Simulation summary

r2SCAN+rVV10 predicts that single Cs atom on unsupported 1H-phase WS<sub>2</sub> monolayer with a W vacancy and three of the S atoms bonded to it also missing, cut from the upper face (at the energy maximum along the penetration reaction coordinate) has a z coordinate relative to the sheet's mid-plane of -0.64 angstrom, a Bader charge of Cs of 0.65 e, a m<sub>Hirshfeld</sub>(Cs) of 0.02 Bohr magnetons, a total magnetic moment of 1 Bohr magnetons, a d<sub>min</sub>(Cs–S) of 2.89 angstrom and a d<sub>min</sub>(Cs–W) of 3.12 angstrom.